{"formula": "1T-SnSe2", "sg": "P-3m1", "case": "+1% uniaxial strain along [0001]", "xc": "LDA (VWN)", "calculated band gap [eV]": 0.5, "measured": "SnSe2 (P-3m1): band gap = 1.0 eV (n-type)"}